## AuSc7S5 (Cmcm), 197Au Mössbauer spectrum
r2SCAN results
quadrupole splitting (Au): -2.19 mm/s
field gradient Vzz (Au): -18.6 ×10²¹ V/m²
field gradient's asymmetry (Au): 0.84

## Cs3Y2NpTe6 (C2/m)
r2SCAN+rVV10 results
energy above hull: 3 meV/atom

## Mn2PdCuN (P4/mmm)
r2SCAN with spin–orbit coupling results
orbital moments (spins along c, Mn): 0.004 μB
orbital moments (spins along c, N): -0.002 μB
orbital moments (spins along a, Mn): 0.009 μB
orbital moments (spins along a, N): -0.002 μB

## Hf2NiIr (P21/m)
r2SCAN results
field gradient Vzz (Ir): 25.0 ×10²¹ V/m²
field gradient's asymmetry (Ir): 0.05

## SrZrSi2O7 (P21/c), conduction electrons
r2SCAN with spin–orbit coupling results
remark: The electrons are so heavy that they may hop rather than move in bands, which the calculation assumes
highest power factor over relaxation time (600 K): 4.5 ×10¹⁰ W/(m K² s)
highest power factor over relaxation time (900 K): 4.2 ×10¹⁰ W/(m K² s)

## V2Cr2C3 (C2/m)
r2SCAN with spin–orbit coupling results
orbital moments (spins along [−0.70 0 1], Cr): -0.007 μB

## Mg6HgPb2 (P-62m)
r2SCAN results
field gradient Vzz (Hg): 23.9 ×10²¹ V/m²
field gradient's asymmetry (Hg): 0.00
quadrupole coupling size (Hg): 224 MHz
highest NQR line (Hg): 112 MHz

## V on Ga2AsSb(110)
r2SCAN with HSE06 band edges results
remark: this method failed a lab check: a barrier's change between two contacts on one III–V crystal; this method failed a lab check: a barrier's change between two nitrides or other such compounds on Si or Ge
electron barrier: 0.03 eV